Simulation summary

## Ti2PdSi2 [P4/mbm], (100) surface, 6.2 Å film
optB86b-vdW results
remark: doubtful: it includes the strain energy of another functional's geometry
surface energy γ: 2.30 J m-2

## LiTi₃O₆ [R3], neutral Ti vacancy (site 3 of 3), 40 atoms per supercell, pure elements as reference
DFT-PBEsol results
E_form: 3.22 eV

## ordered Mg₀.₅Zn₀.₅InSiN₃ [P1]
DFT (LDA) results
formation energy: -1.08 eV/atom

## Ga₄Al₃As₇ [C2], neutral Ga vacancy (site 1 of 2), 28-atom host supercell
DFT-HSE06 results
remark: doubtful
net magnetic moment of the simulation cell (spin only): 0.000 Bohr magnetons
highest spin moment of any atom: 0.000 Bohr magnetons

## CaMgIn [I4/mmm], neutral interstitial O atom, 30 atoms per supercell, pure elements as reference
MACE-MPA-0 (machine-learned potential) results
E_form: -4.60 eV

## sodium tetraiodoaluminate (NaAlI₄) [I-4], (100) surface plane, 14.3 Å slab
r2SCAN+rVV10 results
remark: doubtful: it includes the strain energy of another functional's geometry
surface energy γ: 0.08 J m-2

## Cs₂AgPbBrCl₅ [I4]
DFT-r2SCAN results
formation energy: -1.54 eV/atom

## Pb4SSe3 [P4/mmm]
GFN1-xTB (tight binding) results
V/N: 25.3 Å^3/atom